When a neutral O atom on C's site in 4H-SiC(11-20) surface covered with H atoms (1.07 nm² cell) is calculated with RPBE//r2SCAN+rVV10 (remark: r2SCAN+rVV10 missed its lab check; includes a rearrangement of the surface; other bonds change too; the dopant has lost some of that site's bonds), the segregation energy from the fifth atomic layer to the top atomic layer (negative if favourable) is -0.95 eV and the segregation energy from the fifth atomic layer to the second atomic layer (negative if favourable) is -0.59 eV.